According to r²SCAN+D3(BJ), PbRuO3 (space group P21/m) (at 4 GPa) has a V/N of 13 Å^3/atom.
According to PET-OMat-S (machine-learned potential), CrGaB2O6 (space group R-3) has a V/N of 9 Å^3/atom.